Simulation summary

| compound | symmetry | case | functional | remark | result |
|---|---|---|---|---|---|
| W2MoVO8 | #35 | (010) slab, 6.8 Å slab | r2SCAN meta-GGA | - | conduction band minimum below the vacuum level 5.5 eV |
| B19 WIr | - | (110) slab, 3.5 Å slab | HSE06 hybrid DFT | - | E_vac − EF 4.6 eV |
| SbVS4 | #12 | - | PET-OMat-S (machine-learned potential) | doubtful: it includes the strain energy of another functional's geometry | formation enthalpy -0.5 eV atom⁻¹ |
| Pt2Pd2Ni5 | #12 | - | EAM (force field) | - | atomic volume 13 Å3/atom |
| Mg2Ru2P | C2/m | neutral H interstitial, 30-atom cell, from the pure elements | DFT (PBEsol) | - | defect formation enthalpy ΔHf 0.3 eV |
| Ru3RhAl4 | #139 | (100) slab, 8.4 Å slab | r2SCAN+D3(BJ) | - | density of states within about 0.2 eV of the Fermi energy 0.661 states/eV per atom |
| Mo2C | Pnnm | - | BEEF-vdW | - | density of states within about 0.2 eV of the Fermi energy 0.580 states/eV per atom |
| Mg5VO6 | #12 | (010) slab, 13.4 Å slab | HSE06 hybrid DFT | - | theoretical VBM–CBM gap 0.0 eV |
| MoZnInF6 | P312 | - | N12 | - | max. atomic spin moment ms 2.515 Bohr magnetons |
| SrPdIn | Pnma | - | r2SCAN meta-GGA | - | lattice parameter a 7.614 Å; unit-cell parameter b 4.593 Å; unit-cell parameter c 8.545 Å |
| ordered Zr0.875Ti0.125N | #123 | neutral nitrogen vacancy (site 3 of 4), periodic cell with 32 atoms | HSE06 hybrid DFT | - | density of states within about 0.4 eV of the Fermi energy 0.319 states/eV per atom |
| Pd3In2S2 | #166 | selenium incorporated on the sulfur sublattice, site fraction 1/8 | DFT (PBEsol) | - | substitution energy E_sub 0.2 eV |
| ordered Hg0.75Zn0.25Te | #160 | (11-20) slab, 6.8 Å slab | r2SCAN meta-GGA | - | E_surf 0.2 J/m^2 |
| Cs4TeHI | #107 | (100) slab, 14.1 Å slab | HSEsol | - | theoretical VBM–CBM gap 1.8 eV |
| CaCo2B2N | #139 | oxygen incorporated on the nitrogen sublattice, site fraction 1/5 | HSEsol | - | density of states within about 0.4 eV of the Fermi energy 0.209 states/eV per atom; spin polarization around the Fermi energy -13.75 %; total spin moment ms of the cell 5.232 Bohr magnetons; max. atomic spin moment ms 1.143 Bohr magnetons |
| Cd2SSe | I-42d | (110) surface, 8.4 Å film | HSE06 hybrid DFT | - | average nearest-neighbor distance 2.521 Å; vertical distance between the film's topmost and bottommost nuclei 6.810 Å; minimum distance between any two atoms 2.467 Å |